crystal; symmetry; method; result
ZnHg₂KF₈; P1̄; DFT-r2SCAN; ΔEf -1.96 eV atom⁻¹
PuPt₃Rb₂O₁₂; R3̄m; DFT-r2SCAN; net magnetization 0.22 μB per atom